First-principles data

Task: estimate the PET-OMAD-S (machine-learned potential) result for B2 MgTl (Pm$\bar{3}$m).
Answer: compression modulus 38 GPa

Task: estimate the BLYP result for AlB$_{2}$N$_{2}$P (P3m1).
Answer: compression modulus 180 GPa